Computed values

* a parallel bilayer of GaS midway between AbbA BccB and AbbA CaaC stacking, at -2% biaxial strain, sites lettered from the bottom, anions in capitals: optB86b-vdW (remark: not checked against measurements) energy difference ΔE from the AbbA BccB stacking order 12.15 meV per unit cell, interlayer distance between facing atomic planes 3.258 angstrom
* a bilayer of GaSe-type Ga2SSe (Se-Ga-Ga-S from the bottom) on GaSe-type Ga2SSe (S-Ga-Ga-Se from the bottom) midway between AbbA BccB and AbbA CaaC stacking, sites lettered from the bottom, anions in capitals: optB86b-vdW (remark: not checked against measurements; sensitive to the choice of valence shells) energy difference ΔE from the AbbA BccB stacking order 13.03 meV per unit cell, interlayer distance between facing atomic planes 3.354 angstrom
* bilayer of GaSe-type GaInTe2 (Te-In-Ga-Te from the bottom) on GaSe-type GaInTe2 (Te-Ga-In-Te from the bottom) in AbbA AbbA stacking, site order: bottom to top, uppercase = anion: HSE06-D3(BJ) on r²SCAN+rVV10 geometries (remark: not checked against measurements; sensitive to the layer spacing, which this method didn't relax) energy difference ΔE from the AbbA BccB stacking order 158.52 meV per unit cell
* bilayer of GaSe-type GaInSe2 (Se-In-Ga-Se from the bottom) on GaSe-type GaInSe2 (Se-Ga-In-Se from the bottom) with its upper layer shifted 5/12 of the cell's long diagonal from AbbA AbbA stacking, sites lettered from the bottom, anions in capitals, AbbA BccB is at 1/3: r²SCAN+rVV10 (remark: not checked against measurements) energy difference ΔE from the AbbA BccB stacking order 8.32 meV per unit cell, interlayer distance between facing atomic planes 3.260 angstrom, electrostatic potential of the top vacuum region relative to the bottom one -2.7 mV